DFT results

With r²SCAN, we obtain for Ag1 Ga1 P2 Se6 (C2, no. 5) a hole mass (harmonic mean over directions) of 0.690 m_e and a median energy of the optical transitions of 4.733 eV.
With PBEsol, we obtain for the magnesium mercury zinc telluride MgHgZn2Te4 (P3m1, no. 156) an energy of formation of -0.42 eV per atom.
With PBEsol, we obtain for a neutral vacancy on the O sublattice (V_O) (next to 2 Cr and 1 Mn) in Cr2 Mn1 O8 Te1 (Cmmm, no. 65) (24-atom host supercell) (remark: not the ground state) a mean outward shift of the defect site's first shell of neighbours of 0.128 Å and a largest shift of a host atom of 0.174 Å.
Calculations on Ta substituting for Zr in Hf3Zr3FeBi2 (P-62m) (11.1% Ta) with r²SCAN yield a density of states within about 0.4 eV of the Fermi level of 0.726 states/eV per atom.
With LDA, we obtain for tin sesquioxide (C2/m, no. 12) a theoretical band gap of 0.56 eV.
Calculations on a sheet of Br1 Te1 Y1 (Pmmn, no. 59) (1-layer-thick film) with rVV10 yield a theoretical band gap of 1.34 eV.
Calculations on a neutral vacancy on the Te sublattice (V_Te) in Hf1 P1 Te1 (C2/m, no. 12) (30-atom host supercell) with PBEsol yield a density of states within about 0.4 eV of the Fermi level of 0.246 states/eV per atom.
Calculations on a (100) film of intermetallic Ir2CoNi (with a thickness of about 7 Å) with PBEsol yield a net moment of 0.50 μB per atom.
With r²SCAN, we obtain for intermetallic Nb2FePtSn2 (I-42d, no. 122) a theoretical band gap of 0.70 eV.
With BEEF-vdW, we obtain for intermetallic Ca3Zn2Cd2 (Immm, no. 71) an energy of formation of -0.29 eV per atom.
With SG4, we obtain for Zn substituting for Al in Ir3RhAl4 (I4/mmm) (1 in 16) (remark: doubtful: it includes the strain energy of another functional's geometry) a substitution energy of 0.91 eV.
With r²SCAN+rVV10, we obtain for a neutral vacancy on the Cr sublattice (V_Cr) in intermetallic CrPt6Au (P4/mmm, no. 123) (32-atom host supercell) a density of states within about 0.4 eV of the Fermi level of 1.019 states/eV per atom, a spin polarisation near the Fermi level of 18.98 % and a largest spin moment on one atom of 2.953 μB.